Simulation summary

[GGA-PBEsol] YRu3AlSn (P6_3/mmc), +1.2% (0001) biaxial strain: volume = 18.1 Å³/atom
[GGA-PBEsol] Co6Sn5Al (Cmmm), +2.4% (010) biaxial strain: volume = 14.6 Å³/atom